DFT results

r2SCAN+rVV10 gives Ba2ZrSe2S2 (space group I4/mmm, no. 139) a calculated least direct gap of 0.73 eV.
HSE06 gives reidite (zirconium(IV) silicate) an electronic permittivity of 4.02, a refractive index of 2.01, a birefringence of 0.010, a reflectance below the gap of 0.112 and an electronic polarisability of 7.08 Å³ per formula unit. Measurements on ZrSiO4 (phase not stated) find an electronic permittivity of 3.8 (from refractive index squared). Measurements on ZrSiO4 (zircon, I41/amd) find a refractive index of 1.925 (at 589 nm) and a size of the birefringence of 0.059 (at 589 nm).
r2SCAN gives Cu7Ge (space group Fm-3m, no. 225) a highest phonon energy of 31 meV.
r2SCAN+U gives CoSb2O4 (space group P42/m, no. 84) a volume of 16 Å³/atom.